According to r2SCAN+rVV10, a bilayer of WSSe (S-W-Se from the bottom) in AbA CaC stacking (sites lettered from the bottom, anions in capitals) has a d_int (distance between the layers' facing atomic planes) of 3.232 angstrom, an interlayer shear mode frequency in the rigid-layer approximation of 14.1 cm-1 and a layer-breathing mode (LBM) frequency for rigid layers of 26.4 cm-1.